Calculated properties

[PBEsol] Sc₄GaC₂Bi [P6̄m2], neutral missing Bi atom, pure-element reservoirs, 32-atom supercell: formation enthalpy = 1.4 eV
[HSE06] Ta₄N₅ (tantalum nitride), (100)-cut slab, about 14 Å thick, with carbon in place of the outermost nitrogen: computed E_gap = 0.0 eV
[r2SCAN+rVV10] cubic indium digermanate, Rh-on-In substitution, 1 in every 8 substituted: net spin magnetic moment per cell = 2 μ_B, maximum local spin moment = 1.312 μ_B
[PBEsol] Nb₃As₂P [Imm2], neutral As-on-P antisite defect, 36 atoms/cell: N(E) within ~0.4 eV of E_F = 0.262 states/eV per atom
[r2SCAN] ScTiVIr₂ intermetallic [I4̄m2]: Debye temperature Θ_D from the average sound velocity = 272.4 K
[LDA] Ta4C2N [R-3m]: N(E) within ~0.2 eV of E_F = 0.302 states/eV per atom
[r2SCAN] Pt₈Al₂Si (platinum aluminum silicide) [P1̄]: N(E) within ~0.4 eV of E_F = 0.411 states/eV per atom
[PBEsol] α-Gd₂NCl₃, neutral missing N atom, 24 atoms/cell: mean radial displacement of the defect's first coordination shell (positive outward) = 0.114 Å, max. displacement of host atoms = 0.237 Å
[r2SCAN] Y₄ScSe₄ (yttrium scandium selenide) [I4/m]: N(E) within ~0.2 eV of E_F = 0.710 states/eV per atom
[r2SCAN] TiNbWAl intermetallic [F4̄3m], (110) surface plane, film thickness 11.2 Å: WF = 4.6 eV
[PBEsol] HfS2 [Fd-3m], (001) surface, 5.1 Å film: E_vac − E_CBM = 4.6 eV
[LDA] Li₂CaI₄ (lithium calcium iodide) [C2/m], (110) surface plane, film thickness 4.3 Å: ionization energy = 6.6 eV
[LDA] Hg₃CdS₂TeSe [Amm2] (remark: doubtful: it includes the strain energy of another functional's geometry): formation energy = -0.2 eV per atom
[PBEsol] Fr₃LuF₆ (francium lutetium fluoride) [I4/m], neutral missing Fr atom (8-fold site), 30 atoms/cell: net spin magnetic moment per cell = 1 μ_B, maximum local spin moment = 0.125 μ_B
[r2SCAN] SrTaIr2Al [I-4m2]: length of lattice vector a = 4.232 Å, c-axis lattice parameter = 11.24 Å
[PBEsol] LaIrAl₆ intermetallic [P4/mmm], Zn-on-Al substitution (9-fold site), 1 in every 24 substituted: energy of substitution = 0.6 eV